Relaxed structures from a DFT study of an extra Cl atom in amorphous W36Si14N50

They can include metastable forms, forms that only their symmetry keeps from distorting, and reference structures, such as a clean host or a free molecule. Many lattices were held, and may come from another functional. Learned potentials proposed many of the starting structures, and made any amorphous part.

A cell of the glass after its guest was taken out (56 N, 16 Si and 40 W atoms), relaxed in r2SCAN:
112
Lattice="11.0828 0.0322 0.0077 0.0315 11.0505 0.2128 0.0073 0.2096 10.8461" pbc="T T T"
Si 1.725 0.386 0.463
N 4.288 4.098 0.534
Si 4.737 0.476 0.587
Si 1.601 5.774 0.709
Si 7.57 6.52 0.802
N 9.922 1.843 0.891
W 8.489 3.358 0.948
W 4.066 6.002 0.882
Si 7.274 9.508 0.861
N 7.153 1.738 0.989
N 1.96 2.011 1.047
N 3.28 10.714 0.988
N 5.738 10.191 1.234
N 8.687 10.354 1.392
W 5.95 3.368 1.49
N 10.035 4.557 1.539
W 0.486 3.2 1.667
N 0.516 10.649 1.683
N 7.489 5.069 1.844
N 7.451 8.02 1.785
N 10.479 7.971 1.781
W 4.074 9.049 1.751
N 4.728 1.678 1.866
N 2.908 7.402 1.948
W 3.142 3.256 1.98
W 8.295 1.058 2.478
W 1.262 8.612 2.525
W 10.746 6.117 2.619
W 9.311 9.02 2.935
Si 4.906 5.029 3.004
Si 0.194 0.271 3.068
Si 5.63 0.997 3.261
N 0.305 1.988 3.25
Si 8.351 5.681 3.266
N 6.699 2.372 3.404
W 2.496 5.994 3.445
N 6.97 10.844 3.523
N 4.729 8.624 3.656
N 9.697 10.861 3.699
N 3.158 2.642 3.827
W 6.976 8.746 3.973
N 1.36 10.234 4.005
W 1.339 3.337 4.183
N 0.751 5.324 4.183
N 7.26 6.646 4.264
N 2.007 7.919 4.331
N 4.538 0.283 4.41
N 8.554 4.457 4.483
W 5.143 6.796 4.501
W 3.112 9.547 4.639
W 8.166 2.589 4.826
N 3.395 5.651 5.149
W 0.116 8.786 5.076
W 8.322 10.651 5.349
W 10.281 5.203 5.444
W 3.55 1.818 5.498
W 8.902 7.622 5.479
N 6.905 1.034 5.844
N 9.435 1.491 5.826
W 7.251 5.25 6.018
N 6.481 9.57 5.952
N 10.887 7.131 6.143
Si 5.566 11.024 6.054
Si 1.262 1.706 6.227
W 6.025 3.029 6.262
N 5.851 6.684 6.408
N 3.573 9.125 6.391
N 4.056 3.402 6.716
N 0.79 4.578 6.819
W 4.283 5.395 6.762
N 0.866 9.548 6.935
W 10.651 11.039 6.903
N 4.405 0.465 7.045
W 10.387 2.964 6.98
Si 6.502 8.199 7.011
W 2.506 10.803 7.285
W 1.103 6.373 7.501
N 8.687 10.621 7.516
W 8.133 1.537 7.584
N 8.158 8.055 7.594
N 3.031 6.724 7.741
W 9.136 6.192 7.838
Si 3.681 8.301 7.881
N 6.294 2.537 8.024
N 7.499 5.311 8.068
W 4.089 2.006 8.319
N 5.345 8.378 8.292
N 10.066 4.239 8.626
W 1.138 3.927 8.715
Si 8.463 9.378 8.769
W 0.986 1.213 8.899
N 10.876 6.782 8.883
N 2.757 9.246 8.976
N 2.509 2.634 9.117
W 0.781 9.789 9.094
Si 6.189 5.188 9.272
N 8.498 0.893 9.607
W 9.76 2.49 9.653
N 9.898 9.383 9.722
N 5.071 1.342 9.906
W 6.939 2.097 9.859
Si 5.855 8.181 9.881
N 7.201 9.27 10.008
W 10.212 5.237 10.39
N 6.282 6.573 10.435
N 6.818 4.006 10.468
N 1.05 4.659 10.599
N 9.005 6.739 10.656
W 2.442 8.298 10.741
W 10.888 7.897 10.759
N 4.491 8.194 10.95
W 10.226 11.133 10.884

A cell of the glass with one added Cl atom (1 Cl, 56 N, 16 Si and 40 W atoms), relaxed in r2SCAN:
113
Lattice="11.0828 0.0322 0.0077 0.0315 11.0505 0.2128 0.0073 0.2096 10.8461" pbc="T T T"
W 10.771 7.838 0.202
N 4.199 3.949 0.404
Si 1.706 0.412 0.479
Si 1.615 5.835 0.641
Si 4.708 0.525 0.653
W 4.069 6.038 0.844
Si 7.614 6.524 0.779
Si 7.195 9.545 0.824
N 9.89 1.811 0.923
W 8.461 3.354 0.908
N 7.092 1.764 0.994
N 3.258 10.762 1.046
N 1.908 2.047 1.086
N 5.698 10.225 1.25
N 8.564 10.461 1.312
N 10.091 4.455 1.371
W 5.909 3.434 1.504
N 7.458 8.049 1.716
W 0.449 3.068 1.842
N 7.511 5.091 1.826
W 4.044 9.092 1.782
N 0.529 10.677 1.753
N 4.695 1.719 1.924
W 3.106 3.302 2.04
N 2.906 7.407 1.981
N 10.549 7.801 2.143
W 8.286 1.144 2.45
W 10.829 5.846 2.56
W 1.325 8.673 2.587
W 9.271 9.163 2.671
Si 4.902 5.051 2.983
Si 0.187 0.263 3.15
Si 5.62 1.022 3.286
Si 8.343 5.682 3.281
N 0.31 1.95 3.426
N 6.681 2.4 3.423
W 2.522 5.975 3.429
N 6.958 10.876 3.51
N 9.664 10.899 3.626
N 4.789 8.624 3.653
W 7.073 8.754 3.839
N 3.098 2.619 3.889
N 0.802 5.295 4.145
N 1.374 10.255 4.087
N 7.264 6.7 4.31
N 2.068 7.872 4.32
N 4.536 0.23 4.415
W 1.331 3.305 4.447
N 8.412 4.434 4.46
W 5.015 6.852 4.462
W 3.148 9.593 4.738
W 8.175 2.546 4.845
N 3.365 5.673 5.208
W 8.279 10.677 5.248
W 10.225 5.185 5.28
W 0.598 8.717 5.403
W 3.534 1.72 5.51
N 10.774 7.08 5.612
W 8.888 7.611 5.637
N 9.846 9.476 5.717
N 6.893 0.993 5.821
N 9.416 1.327 5.762
W 7.106 5.249 5.934
N 6.503 9.472 5.897
Si 5.588 10.943 6.055
W 5.99 2.922 6.259
Si 1.256 1.621 6.375
N 5.725 6.709 6.378
N 0.68 4.298 6.471
N 3.558 9.031 6.495
N 4.053 3.275 6.707
W 4.232 5.32 6.793
W 10.288 2.816 6.873
W 10.621 10.922 6.991
N 4.485 0.437 7.065
Si 6.407 8.167 7.067
N 0.975 9.561 7.15
W 2.606 10.814 7.44
W 8.099 1.498 7.607
N 8.072 7.96 7.648
N 8.606 10.596 7.581
W 8.894 5.893 7.74
N 6.288 2.52 8.03
N 7.175 5.239 8.009
Si 3.638 8.177 7.995
N 3.404 6.486 8.161
N 5.314 8.432 8.34
W 4.07 1.955 8.428
W 1.02 4.035 8.402
Cl 11.048 7.016 8.449
N 9.96 4.319 8.501
Si 8.426 9.327 8.781
W 1.01 1.317 8.951
N 2.528 2.892 9.07
N 2.716 9.196 9.063
W 0.732 9.827 9.221
W 3.456 4.782 9.391
Si 6.067 5.153 9.407
N 8.553 0.958 9.608
W 9.782 2.562 9.6
N 9.851 9.374 9.761
W 6.953 2.114 9.873
Si 5.834 8.192 9.91
N 5.043 1.364 9.965
N 7.166 9.291 10.004
N 1.264 4.961 10.184
W 10.348 5.284 10.331
N 6.331 6.598 10.424
N 6.812 4.02 10.495
N 9.107 6.748 10.731
W 2.399 8.37 10.856
W 10.227 11.092 10.937
N 4.492 8.202 11

A cell of the glass after its guest was taken out (56 N, 16 Si and 40 W atoms), relaxed in r2SCAN:
112
Lattice="11.0828 0.0322 0.0077 0.0315 11.0505 0.2128 0.0073 0.2096 10.8461" pbc="T T T"
N 4.202 3.958 0.387
Si 1.667 0.4 0.52
Si 1.63 5.875 0.567
Si 4.695 0.52 0.658
W 4.077 6.05 0.846
Si 7.607 6.539 0.768
Si 7.196 9.542 0.817
N 9.914 1.837 0.899
W 8.484 3.368 0.888
N 7.119 1.783 0.988
N 1.858 2.059 1.09
N 3.237 10.766 1.073
N 5.69 10.219 1.252
N 8.585 10.432 1.312
N 10.125 4.516 1.362
W 5.908 3.442 1.48
N 7.455 8.054 1.732
N 7.529 5.084 1.794
W 4.028 9.094 1.801
N 0.506 10.649 1.788
N 4.694 1.733 1.91
W 0.415 3.067 1.883
W 3.083 3.327 2.023
N 2.89 7.408 2
N 10.491 7.835 2.028
W 8.291 1.144 2.454
W 10.811 5.932 2.62
W 1.25 8.599 2.66
W 9.246 9.147 2.719
Si 4.898 5.031 2.978
Si 0.189 0.22 3.2
Si 8.344 5.662 3.248
Si 5.611 1.041 3.279
N 6.687 2.411 3.407
N 0.331 1.915 3.46
W 2.537 5.986 3.457
N 6.946 10.894 3.511
N 4.749 8.631 3.691
N 9.648 10.883 3.653
N 3.094 2.656 3.878
W 7.004 8.773 3.888
N 0.825 5.383 4.211
N 7.253 6.662 4.236
N 1.319 10.159 4.161
N 4.514 0.246 4.404
N 8.46 4.442 4.449
N 2.018 7.831 4.424
W 1.317 3.321 4.455
W 5.072 6.827 4.452
W 3.114 9.577 4.718
W 8.176 2.557 4.841
N 3.413 5.654 5.193
W 10.266 5.194 5.306
W 8.258 10.688 5.265
W 8.834 7.61 5.443
W 3.519 1.757 5.499
W 0.363 8.307 5.506
N 6.886 1.016 5.817
N 9.417 1.349 5.766
N 9.814 9.435 5.768
N 6.465 9.529 5.905
W 7.19 5.238 5.971
Si 5.558 10.988 6.052
W 6 2.947 6.259
Si 1.248 1.611 6.366
N 5.796 6.692 6.364
N 0.716 4.256 6.467
N 10.653 6.912 6.549
N 3.513 9.014 6.469
N 4.055 3.289 6.69
W 4.289 5.321 6.782
W 10.293 2.82 6.873
W 10.62 10.872 6.927
Si 6.458 8.179 7.025
N 4.437 0.456 7.052
N 0.94 9.455 7.083
W 2.56 10.766 7.361
W 8.088 1.507 7.594
W 9.011 5.995 7.62
N 8.112 7.988 7.598
N 8.587 10.615 7.575
N 6.279 2.522 8.033
Si 3.652 8.155 7.967
N 7.297 5.303 8.059
N 3.42 6.468 8.133
N 5.332 8.418 8.302
W 4.092 1.962 8.44
W 1.072 3.991 8.375
N 10.065 4.446 8.503
Si 8.439 9.317 8.75
W 0.995 1.295 8.947
N 2.729 9.174 9.023
N 2.539 2.834 9.124
W 0.756 9.795 9.153
W 3.485 4.764 9.353
Si 6.123 5.175 9.369
N 8.569 0.989 9.594
W 9.775 2.619 9.572
N 9.88 9.358 9.709
W 6.961 2.129 9.867
Si 5.826 8.203 9.887
N 5.051 1.347 9.966
N 1.315 5.098 10.004
N 7.176 9.287 9.994
W 10.399 5.357 10.337
N 6.305 6.609 10.435
N 6.832 4.034 10.48
N 9.094 6.769 10.68
W 2.405 8.395 10.848
W 10.223 11.154 10.899
W 10.797 8.036 10.967
N 4.478 8.221 10.992

A cell of the glass after its guest was taken out (56 N, 16 Si and 40 W atoms), relaxed in r2SCAN:
112
Lattice="11.0828 0.0322 0.0077 0.0315 11.0505 0.2128 0.0073 0.2096 10.8461" pbc="T T T"
N 4.246 3.983 0.342
Si 1.714 0.437 0.435
Si 4.727 0.516 0.623
Si 1.612 5.816 0.61
W 4.092 6.069 0.808
Si 7.267 9.55 0.846
N 9.937 1.877 0.866
W 8.488 3.373 0.94
Si 7.546 6.526 0.874
N 7.134 1.77 0.976
N 1.922 2.064 1.049
N 3.264 10.767 1
N 5.724 10.225 1.221
N 8.688 10.381 1.372
W 5.903 3.45 1.474
N 10.075 4.515 1.519
N 10.485 8.074 1.713
N 0.507 10.709 1.668
W 0.496 3.191 1.779
N 7.407 8.061 1.79
W 4.03 9.097 1.752
N 4.706 1.725 1.887
N 7.461 5.051 1.886
N 2.868 7.432 1.938
W 3.132 3.307 1.979
W 8.288 1.083 2.462
W 10.672 6.172 2.489
W 1.238 8.663 2.514
Si 4.863 5.088 2.947
W 9.282 9.012 2.916
Si 0.186 0.297 3.071
Si 5.608 1.029 3.266
N 0.318 2.005 3.332
Si 8.318 5.72 3.3
N 6.673 2.403 3.394
W 2.407 6.037 3.404
N 6.948 10.868 3.493
N 4.684 8.675 3.64
N 9.701 10.827 3.698
N 3.107 2.682 3.838
W 6.924 8.786 3.861
N 1.348 10.258 4.013
N 0.65 5.383 4.069
N 7.197 6.708 4.286
N 1.946 7.928 4.317
N 4.512 0.254 4.387
W 1.31 3.363 4.379
N 8.492 4.482 4.508
W 5.02 6.853 4.478
W 3.076 9.522 4.692
W 8.17 2.577 4.762
W 0.08 8.841 5.125
N 3.327 5.692 5.153
W 8.319 10.611 5.349
W 10.251 5.226 5.393
W 3.522 1.781 5.456
W 8.835 7.717 5.476
N 9.384 1.379 5.725
N 6.898 1.009 5.806
N 6.451 9.51 5.919
W 7.144 5.25 6.006
N 10.628 7.129 5.957
Si 5.566 10.994 6.025
W 6.009 2.98 6.235
Si 1.273 1.682 6.317
N 5.766 6.699 6.384
N 3.501 8.98 6.431
N 0.724 4.324 6.458
N 4.056 3.302 6.646
W 4.253 5.332 6.74
W 10.294 2.84 6.86
N 0.89 9.575 6.942
W 10.632 10.994 6.899
N 4.433 0.464 7.019
Si 6.413 8.188 7.06
W 2.546 10.809 7.321
N 8.659 10.597 7.502
W 8.097 1.509 7.568
N 8.092 8.024 7.573
W 9.262 6.15 7.777
Si 3.634 8.164 7.947
N 6.288 2.525 8.01
N 7.452 5.362 8.01
N 3.405 6.475 8.131
N 5.311 8.425 8.328
W 4.09 1.971 8.4
W 1.03 4.055 8.408
N 9.99 4.286 8.495
Si 8.442 9.348 8.742
W 1.016 1.321 8.889
N 10.64 6.872 8.895
N 2.557 2.917 9.018
N 2.711 9.214 8.965
W 0.744 9.829 9.095
W 3.517 4.792 9.334
Si 6.247 5.199 9.314
N 8.519 0.952 9.576
W 9.756 2.585 9.592
N 9.866 9.432 9.717
N 5.049 1.382 9.942
W 6.961 2.141 9.86
Si 5.846 8.211 9.902
N 7.2 9.284 10.004
N 1.158 4.839 10.289
W 10.247 5.309 10.323
N 6.883 4.048 10.475
N 6.279 6.598 10.466
W 10.872 7.917 10.684
W 2.409 8.355 10.754
N 9.013 6.709 10.854
W 10.226 11.192 10.853
N 4.48 8.236 10.961

A cell of the glass after its guest was taken out (56 N, 16 Si and 40 W atoms), relaxed in r2SCAN:
112
Lattice="11.0828 0.0322 0.0077 0.0315 11.0505 0.2128 0.0073 0.2096 10.8461" pbc="T T T"
Si 1.655 6.091 0.197
N 4.564 7.964 0.209
N 9.32 6.554 0.349
N 4.175 3.958 0.404
Si 1.656 0.329 0.483
Si 4.649 0.433 0.597
W 3.945 6.051 0.819
N 9.932 1.838 0.927
W 8.482 3.367 0.916
Si 7.679 6.554 0.87
Si 7.24 9.547 0.855
N 3.218 10.579 0.863
N 7.136 1.766 0.992
N 1.866 1.981 1.071
N 5.701 10.197 1.279
N 10.167 4.46 1.434
N 8.631 10.407 1.366
W 5.896 3.394 1.475
N 7.482 5.049 1.823
N 7.425 8.074 1.813
N 0.511 10.663 1.801
N 4.667 1.625 1.861
W 0.455 3.058 1.872
N 10.507 8.147 1.94
W 4.178 9.019 1.943
W 3.063 3.252 2.01
N 2.84 7.428 2.018
W 10.561 6.196 2.408
W 8.285 1.137 2.479
W 1.258 8.651 2.654
Si 4.851 5.01 2.934
W 9.188 9.153 2.884
Si 0.181 0.221 3.206
Si 5.59 0.98 3.246
Si 8.278 5.647 3.273
N 6.635 2.371 3.401
W 2.415 5.913 3.353
N 0.324 1.915 3.452
N 6.945 10.844 3.549
N 9.64 10.9 3.71
N 4.722 8.588 3.793
N 3.106 2.61 3.86
N 0.589 5.272 3.937
W 6.933 8.716 3.987
N 1.331 10.188 4.165
N 7.204 6.626 4.269
N 4.504 0.227 4.415
W 1.332 3.283 4.437
N 1.94 7.797 4.417
N 8.425 4.417 4.455
W 5.025 6.732 4.492
W 3.089 9.553 4.746
W 8.142 2.53 4.835
N 3.285 5.596 5.109
W 10.211 5.2 5.24
W 8.245 10.69 5.317
W 3.509 1.736 5.498
W 8.826 7.558 5.464
W 0.358 8.304 5.536
N 6.868 1.024 5.841
N 9.395 1.356 5.774
N 9.793 9.412 5.788
W 7.127 5.214 5.978
N 6.462 9.521 5.954
Si 5.551 10.981 6.067
Si 1.209 1.603 6.325
W 5.961 2.948 6.276
N 0.737 4.275 6.31
N 5.757 6.667 6.404
N 3.537 9.024 6.497
N 10.646 6.898 6.562
N 4.017 3.28 6.68
W 4.193 5.322 6.734
W 10.247 2.863 6.869
W 10.615 10.866 6.922
N 4.432 0.461 7.059
Si 6.478 8.144 7.056
N 0.931 9.449 7.113
W 2.568 10.771 7.362
W 8.08 1.517 7.613
W 9.09 5.904 7.639
N 8.134 7.956 7.634
N 8.587 10.623 7.59
N 6.266 2.531 8.044
N 7.334 5.272 8.037
Si 3.7 8.185 8.002
N 3.447 6.5 8.098
W 1.135 4.002 8.206
W 4.079 1.974 8.446
N 5.376 8.412 8.352
N 10.165 4.4 8.469
Si 8.462 9.313 8.761
W 1.008 1.378 8.874
N 2.781 9.241 9.02
N 2.549 2.885 9.148
W 0.79 9.89 9.18
W 3.489 4.81 9.364
Si 6.187 5.244 9.407
N 8.551 1.004 9.614
W 9.774 2.641 9.594
N 1.379 5.258 9.685
N 9.916 9.369 9.702
N 5.057 1.315 9.942
W 6.944 2.14 9.881
Si 5.916 8.196 9.928
N 7.222 9.336 10.028
W 10.518 5.322 10.353
N 6.586 6.673 10.372
N 6.831 4.041 10.501
W 10.915 8.109 10.933
W 2.524 8.653 10.92
W 10.212 11.227 10.906

A cell of the glass with one added Cl atom (1 Cl, 56 N, 16 Si and 40 W atoms), relaxed in r2SCAN:
113
Lattice="11.0828 0.0322 0.0077 0.0315 11.0505 0.2128 0.0073 0.2096 10.8461" pbc="T T T"
N 4.275 3.946 0.29
Si 1.704 0.434 0.427
Si 4.72 0.549 0.611
Si 1.774 5.754 0.592
N 9.894 1.858 0.79
W 8.522 3.369 0.835
W 4.226 6.053 0.831
Si 7.249 9.525 0.868
N 7.143 1.784 0.966
N 1.886 2.087 0.995
N 3.259 10.797 1.028
Si 6.655 6.473 1.192
N 5.728 10.272 1.229
N 10.107 4.547 1.263
W 5.913 3.479 1.46
N 8.709 10.281 1.45
N 10.518 7.929 1.596
N 0.485 10.683 1.636
W 0.441 3.122 1.747
W 4.027 9.134 1.747
N 7.471 5.052 1.837
N 7.267 8.028 1.824
N 4.694 1.768 1.856
W 3.096 3.373 1.925
N 2.923 7.435 1.925
W 10.987 5.996 2.273
W 8.31 1.06 2.384
W 1.265 8.656 2.478
W 9.289 8.788 2.893
Si 0.161 0.27 3.036
Si 4.776 5.038 3.018
Si 5.62 1.042 3.211
N 0.216 1.97 3.312
N 6.688 2.417 3.348
Si 8.033 5.632 3.328
W 2.415 6.119 3.451
N 9.413 6.66 3.529
N 6.965 10.872 3.493
N 4.647 8.696 3.645
N 3.043 2.734 3.799
N 9.812 10.521 3.818
W 6.818 8.802 3.879
N 1.353 10.277 3.975
N 0.707 5.463 4.074
N 6.978 6.664 4.219
N 4.504 0.293 4.336
N 1.929 7.978 4.3
W 1.241 3.385 4.367
N 8.476 4.47 4.486
W 4.946 6.865 4.524
W 8.186 2.521 4.721
W 3.063 9.546 4.676
N 3.283 5.721 5.225
W 11.047 9.143 5.158
W 10.217 5.327 5.304
W 8.675 7.674 5.26
W 8.302 10.584 5.326
W 3.5 1.816 5.395
N 9.392 1.329 5.683
N 6.917 1.042 5.757
N 6.424 9.581 5.92
W 7.117 5.238 6.029
N 10.468 7.327 6.015
Si 5.558 11.052 5.978
W 6.005 2.986 6.201
Si 1.28 1.731 6.323
N 0.643 4.341 6.303
N 5.737 6.701 6.41
N 3.468 8.989 6.41
N 4.057 3.288 6.618
W 10.257 2.881 6.715
W 4.246 5.319 6.772
N 4.426 0.494 6.967
Si 6.448 8.21 7.005
N 0.86 9.578 7.016
W 10.639 11.075 6.954
W 2.532 10.83 7.284
N 8.657 10.585 7.498
W 8.084 1.497 7.552
N 8.104 8.015 7.558
W 9.379 6.175 7.676
N 7.501 5.378 7.939
Si 3.663 8.181 7.924
N 6.285 2.521 7.985
N 3.443 6.495 8.153
W 1.027 4.034 8.302
N 9.929 4.297 8.312
N 5.33 8.498 8.27
W 4.106 1.953 8.36
Si 8.477 9.321 8.733
N 10.787 6.853 8.812
W 1.042 1.312 8.928
N 2.577 2.905 8.945
N 2.769 9.242 8.962
W 0.809 9.825 9.094
Si 6.263 5.156 9.214
W 3.527 4.748 9.296
W 9.785 2.59 9.482
N 8.53 0.948 9.563
N 9.933 9.403 9.697
W 6.957 2.126 9.831
Si 5.849 8.248 9.834
N 5.055 1.364 9.916
N 7.231 9.275 10.012
N 1.501 4.921 10.065
W 10.608 5.167 10.101
N 6.134 6.571 10.322
N 6.913 4.045 10.42
Cl 8.753 6.713 10.523
W 11.037 7.834 10.594
W 2.5 8.309 10.714
W 10.213 11.181 10.811
N 4.556 8.291 10.982

A cell of the glass after its guest was taken out (56 N, 16 Si and 40 W atoms), relaxed in r2SCAN:
112
Lattice="11.0828 0.0322 0.0077 0.0315 11.0505 0.2128 0.0073 0.2096 10.8461" pbc="T T T"
N 4.259 3.93 0.354
Si 1.724 0.413 0.45
Si 4.744 0.547 0.627
Si 1.742 5.663 0.596
N 9.886 1.858 0.797
W 8.521 3.391 0.822
Si 7.283 9.541 0.844
N 7.153 1.795 0.963
N 1.861 2.076 1.018
W 4.158 6.008 0.954
Si 6.685 6.479 1.094
N 3.286 10.8 1.057
N 10.067 4.614 1.179
N 5.742 10.25 1.199
N 8.735 10.298 1.442
W 5.925 3.496 1.488
N 10.503 7.933 1.595
N 0.492 10.672 1.633
W 0.398 3.133 1.718
W 4.054 9.108 1.692
N 7.521 5.111 1.803
N 7.3 8.02 1.761
N 4.713 1.764 1.866
W 3.063 3.35 1.95
N 2.91 7.439 1.906
W 10.961 5.988 2.277
W 8.329 1.093 2.375
W 1.299 8.655 2.458
W 9.258 8.803 2.921
Si 0.169 0.281 3.022
Si 4.79 4.967 3.112
Si 5.633 1.052 3.22
N 0.188 1.98 3.295
N 6.698 2.431 3.343
Si 8.037 5.697 3.312
W 2.423 6.103 3.439
N 9.424 6.699 3.532
N 6.981 10.892 3.473
N 4.667 8.681 3.605
N 2.988 2.678 3.809
W 6.884 8.824 3.834
N 9.817 10.554 3.807
N 1.393 10.306 3.942
N 0.702 5.437 4.06
N 4.518 0.283 4.339
N 6.998 6.723 4.254
N 1.96 7.993 4.272
W 1.206 3.391 4.355
N 8.442 4.498 4.454
W 4.922 6.875 4.496
W 8.188 2.542 4.729
W 3.091 9.576 4.665
W 11.099 9.173 5.1
N 3.264 5.731 5.229
W 10.189 5.361 5.3
W 8.324 10.588 5.317
W 3.49 1.789 5.408
W 8.753 7.676 5.421
N 9.39 1.325 5.675
N 6.917 1.024 5.754
N 10.605 7.389 5.819
W 7.038 5.24 5.941
N 6.438 9.543 5.885
Si 5.568 11.025 5.978
W 5.982 2.955 6.185
N 0.611 4.373 6.319
Si 1.27 1.768 6.379
N 5.694 6.727 6.397
N 3.468 9.02 6.418
N 4.045 3.289 6.609
W 10.221 2.912 6.681
W 4.207 5.329 6.779
N 4.444 0.481 6.977
Si 6.405 8.221 7.021
W 10.656 11.099 6.964
N 0.843 9.583 7.056
W 2.54 10.848 7.303
N 8.064 8.002 7.55
N 8.674 10.575 7.479
W 8.084 1.484 7.552
W 9.094 5.979 7.718
N 7.34 5.252 7.906
Si 3.675 8.205 7.937
N 6.283 2.531 7.975
N 3.445 6.519 8.164
W 1.058 3.951 8.262
N 9.885 4.223 8.32
N 5.336 8.516 8.297
W 4.155 1.958 8.371
Si 8.486 9.323 8.722
W 1.108 1.299 8.977
N 2.637 2.898 9.006
N 2.782 9.239 8.992
W 0.828 9.81 9.119
N 10.071 6.812 9.208
W 3.555 4.78 9.347
Si 6.239 5.235 9.318
W 9.819 2.544 9.5
N 8.529 0.941 9.56
N 9.933 9.404 9.7
W 6.966 2.142 9.823
Si 5.962 8.238 9.828
N 5.079 1.358 9.928
N 1.513 5.01 9.914
N 7.256 9.372 9.981
W 10.631 5.123 10.062
N 6.701 6.705 10.188
N 6.89 4.054 10.439
W 10.993 7.827 10.637
W 2.52 8.223 10.706
W 10.212 11.154 10.816
N 4.631 8.144 10.961

A cell of the glass after its guest was taken out (56 N, 16 Si and 40 W atoms), relaxed in r2SCAN:
112
Lattice="11.0828 0.0322 0.0077 0.0315 11.0505 0.2128 0.0073 0.2096 10.8461" pbc="T T T"
N 4.266 3.972 0.332
Si 1.708 0.322 0.38
Si 4.701 0.412 0.538
Si 1.785 5.952 0.451
Si 7.777 6.462 0.669
N 9.941 1.88 0.801
W 8.552 3.383 0.826
W 4.168 6.112 0.807
Si 7.35 9.511 0.85
N 3.263 10.568 0.808
N 7.188 1.809 0.972
N 1.904 1.983 0.993
N 5.776 10.182 1.212
W 5.924 3.448 1.446
N 10.17 4.496 1.374
N 8.73 10.357 1.46
N 10.524 8.108 1.613
N 7.568 7.985 1.707
N 0.494 10.706 1.68
N 4.692 1.641 1.79
W 0.516 3.107 1.764
N 7.521 5.073 1.777
W 3.124 3.261 1.917
N 2.91 7.475 1.91
W 4.234 9.037 1.933
W 10.906 6.142 2.117
W 8.297 1.064 2.43
W 1.263 8.711 2.508
Si 4.782 5.016 2.947
W 9.25 8.812 2.939
Si 0.151 0.294 3.068
Si 5.597 1.018 3.201
N 0.255 1.992 3.339
Si 8.004 5.67 3.297
W 2.346 6.047 3.337
N 6.629 2.415 3.353
N 9.396 6.691 3.504
N 6.943 10.87 3.488
N 3.075 2.663 3.795
N 4.651 8.609 3.786
N 9.786 10.581 3.827
N 0.597 5.343 3.938
W 6.848 8.792 3.872
N 1.345 10.296 4.005
N 4.488 0.253 4.338
N 6.982 6.678 4.256
N 1.929 7.954 4.289
W 1.301 3.372 4.372
N 8.448 4.481 4.445
W 4.896 6.765 4.506
W 8.174 2.531 4.718
W 3.037 9.548 4.717
N 3.215 5.64 5.146
W 11.059 9.142 5.168
W 10.175 5.346 5.309
W 8.297 10.569 5.321
W 3.498 1.771 5.413
W 8.704 7.667 5.358
N 9.397 1.352 5.675
N 6.904 1.024 5.755
N 10.551 7.344 5.886
N 6.407 9.53 5.912
W 7.06 5.221 5.986
Si 5.554 11.019 5.982
W 5.973 2.961 6.2
Si 1.267 1.734 6.33
N 0.614 4.379 6.334
N 5.685 6.681 6.404
N 3.466 8.988 6.447
N 4.026 3.269 6.634
W 10.222 2.909 6.738
W 4.171 5.308 6.739
N 4.416 0.474 6.972
Si 6.39 8.189 7.038
N 0.822 9.6 7.035
W 10.629 11.104 6.961
W 2.518 10.81 7.314
N 8.65 10.586 7.48
W 8.067 1.506 7.555
N 8.063 8.008 7.559
W 9.178 6.065 7.726
N 7.383 5.327 7.947
N 6.257 2.526 7.984
Si 3.634 8.188 7.968
N 3.384 6.484 8.121
W 0.974 4.075 8.344
N 5.313 8.435 8.332
W 4.062 1.949 8.365
N 9.868 4.286 8.361
Si 8.486 9.331 8.722
W 1.015 1.39 8.894
N 2.751 9.29 8.946
N 2.568 2.979 8.956
N 10.389 6.914 9.01
W 0.778 9.924 9.189
W 3.522 4.809 9.341
Si 6.21 5.195 9.293
W 9.76 2.596 9.495
N 8.519 0.956 9.566
N 9.925 9.466 9.717
W 6.936 2.122 9.826
N 5.05 1.319 9.887
Si 5.897 8.219 9.889
N 7.256 9.29 9.995
N 1.417 4.941 10.112
W 10.494 5.269 10.164
N 6.897 4.03 10.415
N 6.396 6.609 10.381
W 11.015 7.835 10.653
W 2.532 8.72 10.867
W 10.201 11.219 10.877
N 4.558 8.245 10.986
